Computed values

crystal & case & theory & remark & result \\
\hline
α-quartz SiO$_2$ (0001) face, 9.7 geminal silanols per square nanometre, after adding 4.2 HCl units per square nanometre & recoil ejection of H2O from the surface, kick along the outward normal to the group H2O as a whole, which has 1 O-Si bond to the surface and whose O lies 3.30 Å below the highest atom, 1.44 nm² cell at 0 K & RPBE on r²SCAN geometries & not checked against measurements & E$_{removal}$ (neutral H$_2$O to infinite separation, unrelaxed) 3.48 eV \\
NH$_2$/NH-terminated a-Si$_3$N$_4$, reconstructed, then dosed with HF at 0.9 nm⁻² & recoil ejection of SiF from the surface, kick along the outward normal to the group SiF as a whole, which has 3 Si-N bonds to the surface and whose Si lies 2.60 Å below the highest atom, 1.16 nm² cell at 0 K & PBEsol on r²SCAN geometries & not checked against measurements; a learned potential made the glass & E$_{removal}$ (neutral SiF to infinite separation, unrelaxed) 13.04 eV \\
pristine Pt(111) after an uptake of 1.2 Cl atoms nm⁻² & recoil ejection of Cl from the surface, kick along the outward normal to the Cl atom, which has 3 Cl-Pt bonds to the surface and is outermost, 0.80 nm² cell at 0 K & r²SCAN+rVV10 on r²SCAN geometries & the same calculation in r2SCAN missed its lab check on differences between elements' cohesive energies; r2SCAN probably overstates the slab's magnetism & energy to remove a neutral Cl atom to infinity without relaxation 3.13 eV \\
m-HfO$_2$($\bar{1}$11) surface, modified from bare by replacing O with 2 F (1.5 nm⁻²) & recoil ejection of HfF from the surface, kick along the outward normal to the group HfF as a whole with ligands that it shared with its neighbours, which has 6 Hf-O and 1 F-Hf bonds to the surface and whose Hf lies 1.93 Å below the highest atom, 1.31 nm² cell at 0 K & PBEsol on r²SCAN geometries & not checked against measurements & E$_{removal}$ (neutral HfF to infinite separation, unrelaxed) 21.18 eV \\
pristine Al(110) after an uptake of 6.7 F atoms nm⁻² & recoil ejection of AlF from the surface, kick along the outward normal to the group AlF as a whole with ligands that it shared with its neighbours, which has 7 Al-Al and 1 F-Al bonds to the surface and whose Al lies 3.85 Å below the highest atom, 0.90 nm² cell at 0 K & PBEsol on r²SCAN geometries & the same calculation in r2SCAN missed its lab check on differences between elements' cohesive energies & E$_{removal}$ (neutral AlF to infinite separation, unrelaxed) 3.98 eV \\
Br-passivated 2×1 Si(100) surface with each dimer atom capped by a single Br & recoil ejection of Si from the surface, kick along the outward normal to the Si atom, which has 4 Si-Si bonds to the surface and lies 3.31 Å below the highest atom, 1.18 nm² cell at 0 K & RPBE on r²SCAN geometries & the same calculation in r2SCAN missed its lab check on differences between elements' cohesive energies & energy to remove a neutral Si atom to infinity without relaxation 8.04 eV \\
Si$_{0.5}$Ge$_{0.5}$(100)-(2×1) with one H per dimer atom plus 6.5 additional O per nm² & recoil ejection of SiH from the surface, kick along the outward normal to the group SiH as a whole, which has 3 Si-O bonds to the surface and whose Si lies 1.21 Å below the highest atom, 1.22 nm² cell at 0 K & HSE06 on r²SCAN geometries & not checked against measurements & E$_{removal}$ (neutral SiH to infinite separation, unrelaxed) 14.69 eV \\
AlN (10$\bar{1}$0) bearing one NH$_2$ on every topmost Al atom and one H on every topmost N atom & recoil ejection of NH2 from the surface, kick along the outward normal to the group NH2 as a whole, which has 1 N-Al bond to the surface and whose N lies 0.77 Å below the highest atom, 0.93 nm² cell at 0 K & r²SCAN+rVV10 on r²SCAN geometries & not checked against measurements & E$_{removal}$ (neutral NH$_2$ to infinite separation, unrelaxed) 4.79 eV \\